DFT results

compound, space group, system, theory, remark, substitution energy E_sub [eV]
Ca2MgAsSb, Cmc21, "Na substituting for Ca (9-fold site), 1 in 12", HSE06, -, 2.12
Au3Cu, Pm-3m, "Rh substituting for Au, 1 in 24", r²SCAN+SOC, doubtful, 0.05
Ge, P43212, "Rh substituting for Ge (site 2 of 2), 1 in 24", PBEsol, -, 0.50
tetragonal AgCd2TlS4, I-42m, "substitutional Te on the S site (TeS), 1-in-16 replacement", MS-B86bl, doubtful: it includes the strain energy of another functional's geometry, 0.23